Computed values

| Formula | Symmetry | Case | Method | Remark | Result | expt. |
|---|---|---|---|---|---|---|
| calcite-type gallium orthoborate | - | -1.6% [0001] uniaxial strain | PBEsol | - | average lateral strain 0.307 % | - |
| GeSbTe3 | P21/m | at 0.5 GPa | LDA | doubtful | DOS within ~0.2 eV of EF 0.566 states/eV per atom | - |
| Al4P2AsSb | Amm2 | +1.5% biaxial strain in the (001) plane | PBEsol | - | minimum optical phonon frequency ω_min at the Γ point (imaginary modes negative) 57.22 cm^-1; κl,avg (300 K) 30.69 W/mK; average lattice thermal conductivity of the isotopically pure crystal at 300 K 31.20 W/mK | - |
| CsRbLi2Te2 | P4mm | - | r2SCAN | - | volume 34.3 A^3/atom | - |
| AgAuSe | P21/m | - | r2SCAN | - | maximum zone-centre vibrational frequency of the computational cell 227.6 cm^-1 | - |
| yttrium sesquiselenide | P21/m | - | PBEsol | - | calculated E_gap 1.26 eV | - |
| In4GaAl3Sb8 | I-4m2 | - | HISS+SOC | - | calculated E_gap 0.79 eV | - |
| germanium(IV) selenide | I-42d | - | HSE06 | - | calculated direct band gap 2.784 eV | GeSe2 (P21/c): band gap 2.5 eV (crystalline) |
| In3Al4P4As3 | R3m | constrained to the In3Al4P4Sb3 lattice | r2SCAN | - | mean distance to the closest neighbouring atom 2.541 Å; As-site bond length averaged over the 4 nearest neighbours 2.628 Å | - |
| RuIr2Zn6Pd3 | Cmmm | - | HSE06 | - | calculated E_gap 0.00 eV | - |
| Ti2IrSi5 | C222 | - | r2SCAN | - | E_form -0.47 eV per atom | - |
| PbZn3Hg2S5Se | Cm | - | PBEsol | - | ΘD (elastic) 186.4 K | - |
| In4Ga2P3As3 | Pmm2 | - | PBEsol | without LO-TO splitting | highest-frequency Γ mode without LO–TO splitting 333 cm^-1 | - |
| KCaP | P-62m | - | PET-MAD-S 1.6+D3(BJ) (machine-learned potential) | without LO-TO splitting | highest-frequency Γ mode without LO–TO splitting 308 cm^-1 | - |
| Cs4Na2Li2TeSe3 | Fmm2 | - | HSE06 | - | calculated direct band gap 3.129 eV | - |
| Na3TeF | Pm-3m | (001) biaxial strain, ε∥ = -2.4%, ε⊥ = 0 | LDA | - | minimum optical phonon frequency ω_min at the Γ point (imaginary modes negative) 124.8 cm^-1 | - |
| Hf2SnSSe5 | P3m1 | - | r2SCAN+D3(BJ) | - | minimum optical phonon frequency ω_min at the Γ point (imaginary modes negative) 17.42 cm^-1 | - |
| Ta2Nb3HfC6 | P3m1 | - | PBEsol | - | E_form -0.72 eV per atom | - |
| Pb2Cd2S3Te | Pm | +1.5% [010] uniaxial strain | HISS | - | volume 30.2 A^3/atom | - |
| SrMg2Bi2 | P-3m1 | - | PBEsol | - | volume 31.4 A^3/atom | - |
| VRe2 | I4/mmm | - | r2SCAN | - | volume 14.1 A^3/atom | - |
| MgPbSn4Se3S3 | P2/m | - | MACE-MPA-0 (machine-learned potential) | - | G_VRH 20.00 GPa; VRH Young's modulus 51.98 GPa; maximum zone-centre vibrational frequency of the computational cell 233.1 cm^-1; Poisson's ratio νH in the Hill approximation 0.299; polycrystalline longitudinal elastic wave velocity vl 3.561 km/s; transverse elastic wave velocity in the polycrystal 1.906 km/s | - |
| Cu2In2STe2Se | P1 | - | LDA | - | E_form -0.35 eV per atom | - |
| LaCu2Si | R-3m | constrained to the LaNi2Si lattice | r2SCAN | - | mean distance to the closest neighbouring atom 2.527 Å; Cu-site bond length averaged over the 6 nearest neighbours 2.438 Å | - |